fluorinated monoclinic HfO₂(1̄11) surface at a F coverage of 18.3 nm⁻², top Hf atom (originally bonded to 6 F; already out on the surface, 6.3 Å from its lattice site) carrying 2 OH (the surface has 2 F fewer), surface: rebuilt, cell area: 1.31 nm² by r²SCAN+rVV10 (remark: the surface has many rebuilt forms, and lower ones may exist; the surface is metastable, as it has a lower form) -> atomic charge of Hf from Bader analysis 2.83 e, sum of the Bader charges of the ligands -1.30 e, outward displacement of the Hf atom -1.32 Å, bond length from the Hf atom to its nearest bonded surface atom 2.12 Å, number of remaining Hf–surface bonds 2
HfF4(100) with one added HfF4 unit, added Hf atom (originally bonded to 6 F) carrying 4 C2H5 (the surface has 4 F fewer), 1.52 nm² cell by r²SCAN+rVV10 -> atomic charge of Hf from Bader analysis 2.26 e, sum of the Bader charges of the ligands -1.99 e, outward displacement of the Hf atom 1.89 Å, bond length from the Hf atom to its nearest bonded surface atom 2.44 Å, number of remaining Hf–surface bonds 1
InAlP2 [P-4m2], Hf on Al's site by r²SCAN -> net atomic charge of Hf from Bader analysis, defect charge state +1 1.95 e